Calculated properties

| Crystal | Space group | Method | Remark | ΔE_mix vs. P6/mmm BaGa2 and P6/mmm BaGe2 [meV atom⁻¹] |
|---|---|---|---|---|
| BaGaGe | No. 187 | OFR2 | doubtful: it includes the strain energy of another functional's geometry | -82.09 |